DFT results

With r2SCAN, we obtain for the (010) surface of SrZrSi2O7 (space group P21/c) (ending in SrZr over O) a position of filled surface states above the valence band edge of 0.61 eV, an unoccupied surface-state position below the conduction band edge of 1.81 eV and a directionally averaged tensile surface stress of 0.5 N/m.
Calculations on the (001) surface of BaTi2O5 (space group Pnma) (ending in O over Ba) with r2SCAN yield a position of filled surface states above the valence band edge of 0.43 eV and a directionally averaged tensile surface stress of 2.5 N/m.
With r2SCAN, we obtain for the (001) surface of CsUVO6 (space group P21/c) (ending in O over O and U) a position of filled surface states above the valence band edge of 0.20 eV and a directionally averaged tensile surface stress of 0.1 N/m.
Calculations on a (0 1 1)-oriented surface of ZnNi4O5 (space group No. 71) (outermost layer half a layer of Zn, subsurface O) with r²SCAN+U yield a position of filled surface states above the valence band edge of 0.34 eV, an unoccupied surface-state position below the conduction band edge of 0.85 eV and a directionally averaged tensile surface stress of 1.1 N/m.
With r2SCAN, we obtain for a (0 0 1)-oriented surface of AgCuPO4 (space group No. 61) (outermost layer Cu, subsurface 2 O) a position of filled surface states above the valence band edge of 0.24 eV, an unoccupied surface-state position below the conduction band edge of 0.20 eV and a directionally averaged tensile surface stress of 0.0 N/m.
Calculations on a (0 1 0)-oriented surface of Sr5Ga6O14 (space group No. 14) (outermost layer half a layer of Sr2Ga2O4, subsurface O) with r2SCAN yield a position of filled surface states above the valence band edge of 0.46 eV and a directionally averaged tensile surface stress of 0.0 N/m.
Calculations on a (0 1 0)-oriented surface of Ba(PF6)F (space group No. 2) (outermost layer F, subsurface F and Ba) with r2SCAN yield a position of filled surface states above the valence band edge of 0.29 eV and a directionally averaged tensile surface stress of 0.8 N/m.
Calculations on a (0 0 1)-oriented surface of PdP2O6 (space group No. 53) (outermost layer half a layer of O, subsurface 2 O and PdP2) with r2SCAN yield a position of filled surface states above the valence band edge of 0.73 eV, an unoccupied surface-state position below the conduction band edge of 0.19 eV and a directionally averaged tensile surface stress of 0.2 N/m.
With r²SCAN+rVV10, we obtain for a (0 0 1)-oriented surface of Sr5Bi2O2 (space group No. 123) (outermost layer half a layer of Bi, subsurface 2 Sr) a position of filled surface states above the valence band edge of 0.24 eV, an unoccupied surface-state position below the conduction band edge of 0.22 eV and a directionally averaged tensile surface stress of 0.3 N/m.
Calculations on a (0 0 1)-oriented surface of CaCO3 (space group No. 2) (outermost layer O, subsurface O and CaC) with r2SCAN yield a position of filled surface states above the valence band edge of 0.27 eV and a directionally averaged tensile surface stress of 1.3 N/m.
Calculations on a (01-12)-oriented surface of stillwellite-type CaBPO5 (outermost layer BO2, subsurface O) with r2SCAN yield a position of filled surface states above the valence band edge of 0.68 eV, an unoccupied surface-state position below the conduction band edge of 0.37 eV and a directionally averaged tensile surface stress of -0.1 N/m.
With r2SCAN, we obtain for the (100) surface of SrCa(O2)2 (space group C2) (ending in half a plane of O over O) a position of filled surface states above the valence band edge of 0.84 eV, an unoccupied surface-state position below the conduction band edge of 0.42 eV and a directionally averaged tensile surface stress of 0.3 N/m.
With r2SCAN, we obtain for the (102) surface of PdSi3P4 (space group I-42m) (ending in PdSi3P4 over PdSi3P4) a position of filled surface states above the valence band edge of 0.46 eV and a directionally averaged tensile surface stress of 1.0 N/m.
Calculations on a (1 0 0)-oriented surface of cubic RuSe2 (outermost layer Se, subsurface Ru) with r2SCAN yield a position of filled surface states above the valence band edge of 0.20 eV and a directionally averaged tensile surface stress of 0.1 N/m.
With r2SCAN, we obtain for the (11-20) surface of MgZrO3 (space group R3c) (ending in half a plane of O over O, half a plane of O and Mg2Zr2) a position of filled surface states above the valence band edge of 0.58 eV, an unoccupied surface-state position below the conduction band edge of 0.21 eV and a directionally averaged tensile surface stress of 3.5 N/m.
Calculations on a (0 0 1)-oriented surface of Sc2GeO5 (space group No. 15) (outermost layer GeO, subsurface Sc) with r2SCAN yield a position of filled surface states above the valence band edge of 0.22 eV, an unoccupied surface-state position below the conduction band edge of 0.21 eV and a directionally averaged tensile surface stress of 1.7 N/m.
Calculations on the (11-20) surface of Mg3MnH7 (space group P63/mmc) (ending in half a plane of H over Mg3MnH3) with r2SCAN yield a position of filled surface states above the valence band edge of 0.40 eV and a directionally averaged tensile surface stress of 0.5 N/m.
With r²SCAN+rVV10, we obtain for a (10-11)-oriented surface of NaLa6OsI12 (space group No. 148) (outermost layer half a layer of Na, subsurface I) a position of filled surface states above the valence band edge of 0.30 eV, an unoccupied surface-state position below the conduction band edge of 0.18 eV and a directionally averaged tensile surface stress of -0.1 N/m.
Calculations on a (11-20)-oriented surface of Al(IO3)3 (space group No. 173) (outermost layer half a layer of Al, subsurface O) with r2SCAN yield a position of filled surface states above the valence band edge of 0.41 eV, an unoccupied surface-state position below the conduction band edge of 0.63 eV and a directionally averaged tensile surface stress of 0.3 N/m.
Calculations on the (001) surface of TeSO5 (space group P-1) (ending in O (out of SO) over O, O, S (out of SO) and O) with r²SCAN+rVV10 yield a position of filled surface states above the valence band edge of 0.69 eV, an unoccupied surface-state position below the conduction band edge of 0.39 eV and a directionally averaged tensile surface stress of 0.2 N/m.
With r2SCAN, we obtain for a (1 0 0)-oriented surface of cubic SrGeO3 (outermost layer half a layer of SrO, subsurface GeO2) a position of filled surface states above the valence band edge of 0.59 eV and a directionally averaged tensile surface stress of -1.5 N/m.
With r2SCAN, we obtain for the (011) surface of CuMg2(PO4)2 (space group P-1) (ending in Mg over O) a position of filled surface states above the valence band edge of 0.38 eV and a directionally averaged tensile surface stress of -1.8 N/m.
Calculations on the (010) surface of NaAuS4O14 (space group P21/c) (ending in O over O, S and 2 O) with r2SCAN yield a position of filled surface states above the valence band edge of 0.16 eV and a directionally averaged tensile surface stress of 0.1 N/m.
With r²SCAN+rVV10, we obtain for the (001) surface of BaAu2S2 (space group I41/amd) (ending in half a plane of Au over BaS2) a position of filled surface states above the valence band edge of 0.11 eV, an unoccupied surface-state position below the conduction band edge of 0.63 eV and a directionally averaged tensile surface stress of 0.2 N/m.